Calculations on the recoil ejection of CuBr from the surface of Br-modified Cu(111) (4.6 Br nm⁻² added to the bare surface) (single trajectory, E_recoil = 5.127 eV, whole-group kick of CuBr (shared ligands counted) outward along the surface normal, 9 Cu-Cu + 2 Br-Cu anchoring bonds, Cu depth 2.02 Å below the highest atom, 0.66 nm² cell at 0 K) with r2SCAN molecular dynamics yield a greatest atomic displacement in the substrate at the instant the recoiling CuBr escapes of 0.29 Å.
Calculations on the recoil ejection of ZnCl from the surface of restructured form of amorphous InGaZnO₄ with OH, subsequently with OH swapped for Cl at 6.9/nm² (outward-normal kick to the whole ZnCl group incl. shared ligands, 3 Zn-O, 1 Zn-Cl and 2 Cl-Zn bonds to the surface, Zn 1.70 Å below the highest atom, 1.16 nm² cell, 0 K, one trajectory, 13.2 eV recoil) with r2SCAN molecular dynamics (remark: a learned potential made the glass) yield a greatest atomic displacement in the substrate at the instant the recoiling ZnCl escapes of 1.47 Å.